scandium zirconium sulfide Sc<sub>2</sub>ZrS<sub>4</sub> in P4/mmm, No. 123 by r²SCAN, from the optical spectrum => ħω_p (Drude) 4.93 eV
Y3GeC in Pm-3m by r²SCAN, from the optical spectrum => ħω_p (Drude) 3.44 eV
Mg-Ni-Pt-Sn compound Mg<sub>3</sub>NiPt<sub>2</sub>Sn<sub>3</sub> in P3m1, No. 156 by r²SCAN, from the optical spectrum => ħω_p (Drude) 4.79 eV
mercury antimonide Hg<sub>7</sub>Sb<sub>2</sub> in R-3, No. 148 by r²SCAN+rVV10, from the optical spectrum => ħω_p (Drude) 1.96 eV
lithium magnesium gold germanide LiMg<sub>3</sub>Au<sub>4</sub>Ge<sub>4</sub> in P-43m, No. 215 by r²SCAN, from the optical spectrum => ħω_p (Drude) 6.24 eV
MgPtAl in F-43m by r²SCAN, from the optical spectrum => ħω_p (Drude) 7.36 eV
RbAgClF2 in I4/mcm by r²SCAN+rVV10, from the optical spectrum => ħω_p (Drude) 2.41 eV
calcium thorium sulfide CaTh<sub>2</sub>S<sub>3</sub> in I4/mmm, No. 139 by r²SCAN+rVV10, from the optical spectrum => ħω_p (Drude) 4.66 eV
Sr-Au-Al compound SrAu<sub>2</sub>Al<sub>2</sub> in I4/mmm, No. 139 by r²SCAN, from the optical spectrum => ħω_p (Drude) 5.90 eV
Hg2GeSe in P-3m1 by r²SCAN+rVV10, from the optical spectrum => ħω_p (Drude) 3.11 eV
ZrTa5C3 in P31m by r²SCAN, from the optical spectrum => ħω_p (Drude) 3.13 eV
PtAlSi in F-43m by r²SCAN, from the optical spectrum => ħω_p (Drude) 7.26 eV
barium bismuth iodide Ba<sub>3</sub>Bi<sub>4</sub>I<sub>2</sub> in I4/mmm, No. 139 by r²SCAN, from the optical spectrum => ħω_p (Drude) 4.80 eV
CsNb2Te4 in Pmm2 by r²SCAN, from the optical spectrum => ħω_p (Drude) 1.50 eV
Ba-Sr-Pt compound BaSrPt in Pnma, No. 62 by r²SCAN, from the optical spectrum => ħω_p (Drude) 1.77 eV
lead zinc sulfide Pb<sub>3</sub>Zn<sub>17</sub>S<sub>17</sub> in P3m1, No. 156, wavelength: 555, thickness: 200 by PBEsol, from the optical spectrum => ħω_p (Drude) 2.04 eV
CaNiIn2 in Cmcm by r²SCAN, from the optical spectrum => ħω_p (Drude) 4.64 eV
SrSb<sub>2</sub>SeF in P2<sub>1</sub>/m, No. 11 by r²SCAN, from the optical spectrum => ħω_p (Drude) 1.41 eV
ZrRuB3 in Cmcm, wavelength: 450, thickness: 10 by PBEsol, from the optical spectrum => ħω_p (Drude) 3.63 eV
Li-Pd-Pt compound Li<sub>4</sub>PdPt in P6/mmm, No. 191 by r²SCAN, from the optical spectrum => ħω_p (Drude) 5.61 eV
Na2Mg11Ga6 in R-3m by r²SCAN, from the optical spectrum => ħω_p (Drude) 5.02 eV
RhAu3Sn4 in P-3m1 by r²SCAN+rVV10, from the optical spectrum => ħω_p (Drude) 6.37 eV
Sc-Pt-Au compound Sc<sub>2</sub>PtAu in P4/mmm, No. 123 by r²SCAN, from the optical spectrum => ħω_p (Drude) 6.52 eV
palladium antimonide Pd<sub>2</sub>Sb in Fm-3m, No. 225 by r²SCAN, from the optical spectrum => ħω_p (Drude) 7.18 eV
calcium scandium iridium phosphide CaScIr<sub>5</sub>P<sub>2</sub> in P4/mmm, No. 123, wavelength: 450, thickness: 10 by PBEsol, from the optical spectrum => ħω_p (Drude) 4.04 eV
barium magnesium iridium hydride BaMg<sub>2</sub>IrH<sub>8</sub> in R-3m, No. 166 by r²SCAN+rVV10, from the optical spectrum => ħω_p (Drude) 2.75 eV
Pd9HgTlPb in I4mm by r²SCAN, from the optical spectrum => ħω_p (Drude) 3.40 eV
Ba-Sn compound BaSn<sub>3</sub> in P6<sub>3</sub>/mmc, No. 194 by r²SCAN, from the optical spectrum => ħω_p (Drude) 5.25 eV
KRa3F6 in R-3m by r²SCAN, from the optical spectrum => ħω_p (Drude) 1.76 eV
calcium antimonide CaSb<sub>2</sub> in P2<sub>1</sub>/m, No. 11 by r²SCAN+rVV10, from the optical spectrum => ħω_p (Drude) 2.35 eV
Li-In-Bi compound Li<sub>2</sub>InBi in Fm-3m, No. 225 by r²SCAN+rVV10, from the optical spectrum => ħω_p (Drude) 1.70 eV
Ca-Mg-Cd compound CaMgCd in Imma, No. 74 by r²SCAN, from the optical spectrum => ħω_p (Drude) 5.43 eV